r2SCAN+rVV10 run on SiO2 (amorphous, surface OH: 4.1 nm⁻²), band of the Si-O stretch of OH bonded to Si (mixed with the motion of the slab's own bonds; 4 modes per cell) at the reacting site before the step O-H* + SiMe3(NC4H8) → O-SiMe2(NC4H8)* + CH4, 1.5 nm² cell (remark: one small patch, and a learned potential made the glass) finished: mean bond length ⟨r⟩ of the stretching bonds = 1.618 Å, Cartesian IFC between the bonded atoms in the bond direction = 28.2 eV/Å², contrib. of named motion to band = 79 %
rev-vdW-DF2 run on β-Si3N4(0001) with 6.0 NH2 and 6.0 NH per nm², band of the free N-H stretch of weakly hydrogen-bonded NH2 bonded to Si (one mode per cell) at the reacting site before the step N-HfCl2(NH2)* + NH3 → N-HfCl(NH2)2* + HCl (earlier: HfCl4 binds at N-H and loses Cl as HCl, then NH3 replaces the grafted group's Cl with NH2, releasing HCl), 1.5 nm² cell finished: mean bond length ⟨r⟩ of the stretching bonds = 1.022 Å
DFT (PBEsol) run on hydroxylated monoclinic HfO2(-111), with 2.3 terminal OH and 2.3 bridging OH per nm², band of the antisymmetric Hf-O stretch of O bonded to three Hf and Mo (one mode per cell) at the reacting site after the step O-MoO2Cl* + H2O → O-MoO2(OH)* + HCl (earlier: MoO2Cl2 binds at O-H and loses Cl as HCl), 1.3 nm² cell (remark: the product may have lower forms) finished: mean bond length ⟨r⟩ of the stretching bonds = 2.223 Å
r2SCAN+rVV10 run on bare Ru(0001), band of the symmetric N-C stretch of CH3 bonded to N (one mode per cell) at the reacting site before the step NMe2* + H* → HNMe2 (earlier: HNMe2 dissociates at a bond to H), 1.0 nm² cell finished: mean bond length ⟨r⟩ of the stretching bonds = 1.463 Å, Cartesian IFC between the bonded atoms in the bond direction = 18.4 eV/Å²